Calculated properties

r2SCAN meta-GGA run on tetragonal VMnK2O4 in I-4 finished: formation energy = -2.19 eV/atom
DFT (PBE) run on monoclinic Ti2Ge3B2O13 in C2 finished: formation energy = -2.16 eV/atom